Simulation summary

the reaction Hf(NH2)CpCl2* + H* → Hf(NH2)CpCl* + HCl* on Hf/N-terminated HfN(100) by harmonic transition-state theory on rev-vdW-DF2 (remark: this method missed its lab check on barriers; freeing the products takes more than this barrier; only an estimate, as no saddle converged; a reactant or product has no intact minimum) → base-10 logarithm of the per-site forward rate constant in s⁻¹ at 200 °C and unit coverages -9.8, base-10 logarithm of the per-site forward rate constant in s⁻¹ at 300 °C and unit coverages -5.7, base-10 logarithm of the per-site forward rate constant in s⁻¹ at 400 °C and unit coverages -2.8
the aqueous oxidation of the Ge-Si bond of GeH2F-SiH3 (a cluster model of SiGe) by HO2⁻, 3 further explicit waters, etchant at 1 mol/L, multistep oxidation by ωB97M-V/C-PCM//B3LYP-D4 (remark: this method missed its lab check; no saddle was found, so a constrained structure stands in for it) → ΔG‡ for Ge-Si bond cleavage via TS3 measured from the separated reactants at 25 °C -18.9 kJ mol⁻¹
freestanding ZrO₂ membrane with (111) faces and 6 cation layers, derived from the polar oIII polymorph (Pca2_1), P ∥ c, 1 × (OH⁻ at +P, H⁺ at −P), 1 Sr_Zr + 1 V_O per 46 Å² cell, dopants in the +P surface cation layer by PBEsol on r2SCAN+rVV10 geometries (remark: the same calculation in r2SCAN+rVV10 missed its lab check; includes a lasting rearrangement of the host; the doped film is only metastable with the dopants in the middle) → Sr dopant segregation energy from the center of the film (negative favors segregation) -2.672 eV per Sr
Cu(CH3C(O)CHC(CH2)O) adsorbed on Al/Cu-terminated η2-CuAl(001) (axes b < c < a) by rev-vdW-DF2 (remark: this method missed its lab check) → E_form using solid Cu and CH₄, H₂O and H₂ gases as references 3.37 eV
heavily titanium-doped silicon (Fd-3m, 3.12% of sites substituted, 1.5×10²¹ cm⁻³), periodic dopants in the neutral charge state, lattice vectors of the r2SCAN-relaxed undoped host, spin-orbit effects omitted by TASK on r2SCAN geometries (remark: not checked against measurements; other states lie between the host-like edges) → calculated gap between occupied and unoccupied bands of the doped supercell at the sampled k-points 0.947 eV
the intermediate in the aqueous oxidation of the Si-H bond of Si(SiH3)3-H (a cluster model of silicon) by HO2⁻, 4 further explicit waters, etchant at 1 mol/L, multistep oxidation; at this point: adduct by B3LYP-D4/C-PCM → internuclear distance of the scissile Si–H bond to the leaving group 1.586 Å, d(Si–O) of the new bond 1.953 Å, entering group–reaction centre–leaving group bond angle 175 deg
bare monoclinic-phase HfO₂ (-111) substrate, F atom (in C4F5; bonded to C, and to Hf of the surface) of reacted hexafluorobutadiene (split into C4F5 (on Hf and O) and F (on Hf)), surface coverage 0.76 nm⁻² by PBEsol ΔSCF on r2SCAN+rVV10 geometries (remark: not checked against measurements; other products may be lower) → ΔBE F 1s vs. gaseous C₄F₆ reference (F bonded to C, r(F–C) 1.35 Å) -0.80 eV
(111) face of bare aluminum, ordered monolayer of the phosphonic acid C12H24F3O3P (R-PO(OH)2 → RPO3H* + ½ H2, R = 12,12,12-trifluorododecyl), 4.84 molecules per square nanometre, with 1 in the computational cell by optB88-vdW on rev-vdW-DF2 geometries (remark: not checked against measurements; noisy by about 0.05 eV) → work function of the unfunctionalized surface 4.26 eV
m-zirconium(IV) oxide, titanium incorporated on the zirconium sublattice, charge state -1, total spin 1/2, approximate point group C1 by DFT-HSE06 → total net spin on oxygen atoms 0.07 electrons, total net spin on titanium atoms 0.90 electrons, total net spin on zirconium atoms 0.02 electrons
AlN (aluminium nitride), sulfur incorporated on the nitrogen sublattice paired with zirconium incorporated on the aluminum sublattice, charge -1, spin 1/2, about C1 symmetry, nucleus: Zr with 4 N at 2.13 to 2.50 Å and 1 S at 2.42 Å, part of the defect and with the most spin by DD-PBE0 on HSE06 geometries (remark: hardly checked against measurements for such a metal; the ground state is unsure; the orbital term is left out, and may be large; the isotropic part lacks core polarization) → ⁹¹Zr dipolar hyperfine term T (A∥ = a_iso + 2T) 11.5 MHz
bare α-Al₂O₃ (0001) substrate, Si atom (in C6H16NSi; bonded to 2 H and N, and to 2 O of the surface) of the adsorbed product of the step SiH3* → SiH2* + H* (earlier: SiH3(NiPr2) dissociates at its bond to NiPr2), surface coverage 0.73 nm⁻² by HSE06 ΔSCF on r2SCAN+rVV10 geometries (remark: its lab check passed, but had no case like this; the product may have lower forms) → Si 2p3/2 BE (vs. E_vac of the adsorbate-free surface, one-point calibration to experiment) 106.29 eV
MgO (Fm-3m), Na on Mg's site next to Na on Mg's site, charge -1, spin 1/2, about C2v symmetry, nucleus: O with 4 Mg at 2.05 to 2.19 Å and 2 Na at 2.30 Å, with the most spin by r2SCAN on HSE06 geometries (remark: HSE06, which gave the structure, may spread the hole too far) → ¹⁷O quadrupolar coupling constant CQ -8.83 MHz, ∫(ρ↑ − ρ↓) dV over the atom's Voronoi cell 0.486 electrons
COOH adsorbed on Mo(110) with a precoverage of 1.7 (CH₃)₃CN nm⁻², slab cell with a surface area of 1.75 nm² by optB88-vdW//rev-vdW-DF2 (remark: the same calculation in rev-vdW-DF2 missed its lab check on clean surfaces) → energy of formation from H₂O(g), CH₄(g) and H₂(g) 0.39 eV
gas-phase ion-pair formation e⁻ + Mn(allyl)2 → Mn(allyl)⁺ + allyl⁻ + e⁻ by CCSD(T)//ωB97X-D3(BJ) (remark: not checked against measurements; some of this molecule's thresholds have a large triples correction; a ground state's spin is unsure) → 0 K thermochemical limit for the reaction 8.51 eV
In-Ga-O in the amorphous phase (In:Ga at. ratio 1:5), Ga atom (bonded to 4 O at 1.82 to 1.89 Å) (the 5th highest in coupling of 5 such), sample 6, generated by quenching, no defect introduced by LAK on r2SCAN geometries (remark: such values missed their lab check; a learned potential made the glass) → C_Q(⁷¹Ga) -17.6 MHz
reaction Ta(CH3C(CH2)(CH3)N)(N(CH3)2)3* → Ta(N(CH3)2)3* + CH3C(CH2)(CH3)N* on N-terminated ε-TaN(10-11) by optB88-vdW//rev-vdW-DF2 (remark: the same calculation in rev-vdW-DF2 missed its lab check) → intrinsic activation energy of the surface step, from the adsorbed reactant 1.58 eV